According to PET-OMat-S (machine-learned potential), Cu₂CdGeS₂Te₂ (Fmm2) has a volume of 24.6 Å^3/atom. According to HSE06, SrRuP (P4/nmm) has a volume of 24.3 Å^3/atom. According to PET-MAD-S 1.6 (machine-learned potential), V₃Co (Pm3̄n) has a volume of 12.2 Å^3/atom. At the r²SCAN level, Al₃PAs₂ (I4̄m2) (at 3 GPa) shows a volume of 21.3 Å^3/atom.